Formula; Space group; Case; Method; Remark; Electron work function [eV]
Ti2GaC MAX phase(10-10) surface; P63/mmc; 7.9 Å film; DFT (PBEsol); -; 3.9
NbCu2(11-20) surface; P6/mmm; 4.2 Å film; DFT (PBEsol); -; 4.8
CaMg5Sn6; -; (010)-cut slab, about 14 Å thick ({110} on the underlying tetragonal axes), with Li for the outermost Mg; WC; doubtful; 3.6
Cu8Sn; I4/mmm; (001) surface, 5.6 Å film; hybrid DFT (HSE06); doubtful; 4.2
Pt2ZnSi2(110) surface; C2/m; 8.2 Å film; optB88-vdW; -; 4.9
Au2Ag(100) surface; Cmcm; 4.1 Å film; DFT (PBEsol); doubtful; 5.0
Y5CuGa4(101) surface; P4/mmm; 6.8 Å film; hybrid DFT (HSE06); -; 3.5
BaSr2Ga2Si2; -; (010)-cut slab, about 12 Å thick (on the ordered crystal's own axes), with Na for the outermost Ba; HISS; -; 3.2
Ti3Mo3Ge2Si(10-10) surface; P-62m; 18.1 Å film; optPBE-vdW; -; 4.4
Y3PtPd2Sn3(10-10) surface; P-62m; 19.3 Å film; BEEF-vdW; -; 3.5
NiHfAs2; -; (100)-cut slab, about 10 Å thick (on the ordered crystal's own axes), with P for the outermost As; hybrid DFT (HSE06); -; 4.6
KRh2P2; I4/mmm; (100) surface, 3.9 Å film; hybrid DFT (HSE06); doubtful; 4.2
MgAuIn(110) surface; F-43m; 6.8 Å film; DFT-LDA; -; 4.1
Y2PtSi; -; (001) film, about 7 Å thick (on the ordered crystal's own axes); DFT (PBEsol); -; 2.6
Au2Ag12In5; -; (100)-cut slab, about 13 Å thick (on the ordered crystal's own axes), with Sn for the outermost In; vdW-DF2; -; 4.6
WIr8(001) surface; I4/mmm; 5.8 Å film; DFT-LDA; -; 5.1
Ge3C(010) surface; Imm2; 11.8 Å film; AM05; -; 4.6
Ti3Ir2CuGaAl2(010) surface; Amm2; 18.6 Å film; HSE12s; -; 4.5
ScZrPSe(11-20) surface; R3m; 5.5 Å film; HISS; -; 3.5
CaMg5La4(110) surface; P4/mmm; 11.1 Å film; DFT (PBEsol); -; 3.2
orthorhombic Pt3Si(100) surface; -; 5.5 Å film; HSEsol; -; 5.1
Ti4CSb2; -; (001)-cut slab, about 14 Å thick (on the ordered crystal's own axes), with Sc for the outermost Ti; DFT (PBEsol); -; 3.3
ZrIrP(100) surface; Pnma; 6.5 Å film; GAM; -; 4.3
BaPd2GeAs(100) surface; I4/mmm; 8.8 Å film; DFT (PBEsol); -; 3.7